DFT results

Zr<sub>5</sub>Te<sub>4</sub> [No. 87] by LDA => mean density of states in a window of roughly ±0.4 eV centred on E<sub>F</sub> 0.688 states/eV per atom
Sr4OCl6 [P63mc], neutral He interstitial, 44-atom cell, from the pure elements by r2SCAN => formation enthalpy 0.1 eV
AgCd<sub>2</sub>AlS<sub>4</sub> [No. 121], Hg<sub>Al</sub> defect, 1 out of 4 by r2SCAN+D3(BJ)-ATM => energy of substitution 4.0 eV
Ti2BrI5 [Amm2], S substituting for I (site 2 of 3), 1 in 20 by r2SCAN+D3(BJ)-ATM (remark: doubtful: the cells may differ in a second way, such as a distortion that only some of them made, so their differences needn't come from the stated change) => total magnetic moment per cell 3 μ_B, largest local magnetic moment (spin contribution) 0.884 μ_B
Ca<sub>2</sub>Pt<sub>3</sub>CuAs<sub>4</sub> [No. 21], Pb<sub>As</sub> defect (site 2 of 3), 1 out of 12 by optB88-vdW (remark: doubtful: it includes the strain energy of another functional's geometry) => energy of substitution 1.0 eV
Cs<sub>2</sub>PtIClBr<sub>2</sub> [No. 6] by r2SCAN (remark: doubtful) => conduction-band effective mass 0.83 m0
TiTaCN [No. 160], B<sub>i</sub><sup>0</sup> defect, supercell size: 28 atoms by vdW-DF-cx => mean density of states in a window of roughly ±0.4 eV centred on E<sub>F</sub> 0.329 states/eV per atom
Zr<sub>3</sub>SnSi [No. 65] by TPSS => mean density of states in a window of roughly ±0.4 eV centred on E<sub>F</sub> 0.753 states/eV per atom
Sn<sub>6</sub>Se<sub>3</sub>S<sub>2</sub> [No. 12] by PBEsol => mean density of states in a window of roughly ±0.4 eV centred on E<sub>F</sub> 0.328 states/eV per atom
Ti<sub>2</sub>HfMoC<sub>4</sub>(010) [No. 12], 7.7 Å slab by r2SCAN => ⟨d<sub>NN</sub>⟩ 2.088 Å, distance between the top and bottom atomic planes of the slab 6.357 Å, shortest interatomic distance d<sub>min</sub> 2.022 Å
LaFeSi<sub>3</sub>(100) [No. 107], 6.2 Å slab by HISS => mean density of states in a window of roughly ±0.2 eV centred on E<sub>F</sub> 0.406 states/eV per atom
Sc6InS4 [P21/m], neutral Sc vacancy (6-fold site), 44-atom cell, from the pure elements by PET-OMat-S (machine-learned potential) => formation enthalpy 1.4 eV